Within PBEsol, Li at the Mg position in ilmenite-type MgSnO3 (substitution level 1/8) is found to have a substitution energy of 3.94 eV.
Ta at the Hf position in HfTiO4 (No. 12) (substitution level 1/6) was studied in PBE (remark: doubtful), where its net spin moment of the cell equals 0.000 μB and its largest spin moment on one atom equals 0.000 μB.
Within PBE, the (10-10) surface of Zr3CN2 (P-3m1) (8.5 Å film) is found to have a work function of 3.62 eV.
Within PBEsol, the (111) surface of Ni3Si (Pm-3m) (8.1 Å film) is found to have a work function of 5.08 eV.
Neutral antisite Pt on the Ge sublattice (7-fold site) in PtPdGe2 (No. 4) (relative to the pure elements, supercell of 32 atoms) was studied in optB88-vdW (remark: doubtful: it includes the strain energy of another functional's geometry), where its formation energy equals 0.12 eV.
A nanosheet of Y6I5Cl was studied in MACE-MPA-0 (machine-learned potential), where its formation energy equals -1.12 eV per atom.
The (010) face of MoPAs (No. 36) (17.3 Å thick film) was studied in MACE-MPA-0 (machine-learned potential), where its surface energy equals 0.79 J/m².
Within PBEsol, Li6Sb2Se3S3 (No. 1) is found to have a volume of 20.8 Å³ per atom.